Computed values

We ran r²SCAN+rVV10 on tetragonal (P42/nmc) Hf0.5Zr0.5O2 with Nd on 18.8% of the cation sites and compensating vacancies on 4.69% of the O sites (stress-free, one quasi-random Hf13Zr13Nd6O61 cell) (remark: the tetragonal cell is distorted, and is tetragonal only on average; nearer to cubic than to tetragonal) and found that its effective coordination number (ECN) of Nd is 7.4, its d_mean(Nd), bond length is 2.406 angstrom, its effective coordination number (ECN) of Hf is 6.6, its d_mean(Hf), bond length is 2.131 angstrom, its effective coordination number (ECN) of Zr is 6.6 and its d_mean(Zr), bond length is 2.154 angstrom.

We ran r2SCAN on an O atom (bonded to 2 Ga and 1 Zn; 3.72 Å from the defect) at an O vacancy holding two H (charge +2; as one H on metal and a hydroxyl; the missing O was bonded to 2 In, 1 Ga and 1 Zn; nearest metals Ga at 1.9 Å, Zn at 2.1 Å, In at 2.3 Å, In at 2.5 Å and Zn at 3.3 Å) in amorphous InGaZnO4 quenched at 3 K/ps (remark: such values missed their lab check; a learned potential made the glass; the sign means little, as η is near 1) and found that its C_Q(¹⁷O) is 3.20 MHz and its quadrupole asymmetry parameter η is 0.93.

We ran LAK on r²SCAN geometries on a Ga atom (neighbours O at 1.82, 1.85, 1.93 and 2.12 Å; nearest metal Ga at 2.78 Å; 1.74 Å from the defect) with the most spin in its sphere at an O vacancy (charge +1; the missing O was bonded to 2 Ga and 1 Zn; nearest metals Ga at 1.6 Å, Ga at 1.7 Å, Zn at 2.2 Å, Ga at 2.9 Å and Ga at 3.2 Å) in a-Ga-Zn-O (cation ratio Ga:Zn = 5:1) (remark: a learned potential made the glass; this form is never the stable one in HSE06) and found that its s contribution to the local spin moment in the PAW sphere is 0.064 electrons, its p contribution to the atom's net spin in its projector augmented-wave (PAW) sphere is 0.055 electrons and its l = 2 spin population in the atom's PAW augmentation sphere is 0.010 electrons.

When a complex of a native oxygen interstitial and sulfur on the oxygen site in α-quartz SiO2 (C1 geometry, q = 0) is calculated with r2SCAN, the O–Si bond length at the defect is 1.631 angstrom and the total spin magnetic moment is 0 μ_B.